Q: What does WC give for Ga₂CO(112̄0) surface (No. 160) (8.2 Å film) (remark: doubtful: it includes the strain energy of another functional's geometry)?
A: The surface energy σ is 1.37 J m⁻².

Task: estimate the GGA-PBE result for the (11-20) surface of TiAl (P-6m2) (4.3 Å film) (remark: doubtful: it includes the strain energy of another functional's geometry).
Answer: surface energy σ 1.53 J m⁻²

Task: estimate the DFT-LDA result for NiZnInSb(112̄0) surface (No. 156) (6.4 Å film) (remark: doubtful: it includes the strain energy of another functional's geometry).
Answer: surface energy σ 1.07 J m⁻²

Q: What does GGA-PBEsol give for wurtzite CdS(101̄0) surface (No. 186) (7.2 Å film)?
A: The surface energy σ is 0.38 J m⁻².

Task: estimate the GGA-PBE result for HfCoNiSi₂(100) surface (No. 119) (7.4 Å film) (remark: doubtful: it includes the strain energy of another functional's geometry).
Answer: surface energy σ 2.32 J m⁻²

Task: estimate the PET-MAD-S 1.6 (machine-learned potential) result for the (11-20) surface of hcp Rh (P63/mmc) (8.2 Å film).
Answer: surface energy σ 2.53 J m⁻²

Q: What does MACE-MPA-0 (machine-learned potential) give for HfZrO₄(110) surface (No. 88) (7.1 Å film)?
A: The surface energy σ is 0.89 J m⁻².

Task: estimate the GGA-PBE result for the (100) surface of MgZnO2 (Cmmm) (7.8 Å film) (remark: doubtful: it includes the strain energy of another functional's geometry).
Answer: surface energy σ 2.99 J m⁻²

Task: estimate the PET-OMAD-S (machine-learned potential) result for monoclinic WP₂(100) surface (3.7 Å film).
Answer: surface energy σ 1.71 J m⁻²

Task: estimate the r2SCAN meta-GGA result for WC-type WN(112̄0) surface (11.5 Å film) (remark: doubtful: it includes the strain energy of another functional's geometry).
Answer: surface energy σ 1.85 J m⁻²

Q: What does r2SCAN meta-GGA give for Hf₂CN(112̄0) surface (No. 166) (4.8 Å film) (remark: doubtful: it includes the strain energy of another functional's geometry)?
A: The surface energy σ is 3.68 J m⁻².

Task: estimate the r2SCAN+rVV10 result for B1 PbSe(110) surface (11.0 Å film) (remark: doubtful: it includes the strain energy of another functional's geometry).
Answer: surface energy σ 0.64 J m⁻²

Task: estimate the r2SCAN meta-GGA result for Nb₄CN(010) surface (No. 11) (6.2 Å film).
Answer: surface energy σ 3.01 J m⁻²

Task: estimate the RPBE result for the (100) surface of ZnSnO3 (C2/m) (12.6 Å film) (remark: doubtful: it includes the strain energy of another functional's geometry).
Answer: surface energy σ 0.46 J m⁻²

Q: What does GGA-PBE give for TiNiSi₄(112̄0) surface (No. 166) (7.3 Å film) (remark: doubtful: it includes the strain energy of another functional's geometry)?
A: The surface energy σ is 1.49 J m⁻².

Task: estimate the BLYP result for Cu₂TlSe₂(100) surface (No. 139) (7.6 Å film) (remark: doubtful: it includes the strain energy of another functional's geometry).
Answer: surface energy σ 0.08 J m⁻²